freestanding ZrO2 membrane with (101) faces and 8 cation layers, derived from the polar oIII polymorph (Pca2_1), polar axis c, with 1 × (O²⁻ added on the positive face and O²⁻ taken off on the negative face) per 37 Å² cell by HSE06 on r²SCAN+rVV10 geometries (remark: not checked against measurements; includes the effect of the field from its faces' net charge; the bare film is only metastable) -> ΔE per added surface charge pair vs. the bare slab (ΔE < 0 is favorable) -0.356 eV